Computed values

With DFT (r2SCAN), we obtain for ZrPdZn11 (C2/m) a states at the Fermi level per eV per atom of its element (Zr 4d) of 1.06, a states at the Fermi level per eV per atom of its element (Pd 4d) of 0.17 and a states at the Fermi level per eV per atom of its element (Zn 3d) of 0.007.